Calculated properties

At the DFT (r2SCAN) level, LiTlGeF₆ in P312 shows a mean Bader effective charge QB of Li of 0.92 e, a mean Bader effective charge QB of Tl of 0.94 e, a mean Bader effective charge QB of Ge of 2.79 e and a mean Bader effective charge QB of F of -0.77 e.
At the r²SCAN+U+rVV10 level, RbFe₂AuI₈ in C2/m shows a mean Bader effective charge QB of Rb of 0.86 e, a mean Bader effective charge QB of Fe of 1.09 e, a mean Bader effective charge QB of Au of 0.14 e and a mean Bader effective charge QB of I of -0.40 e.
At the DFT (r2SCAN) level, BiO₂ in C2/c shows a mean Bader effective charge QB of Bi of 2.32 e and a mean Bader effective charge QB of O of -1.16 e.
At the r²SCAN+U level, ZnVP₂O₇ in P2₁/c shows a mean Bader effective charge QB of Zn of 1.45 e, a mean Bader effective charge QB of V of 1.60 e, a mean Bader effective charge QB of P of 3.89 e and a mean Bader effective charge QB of O of -1.55 e.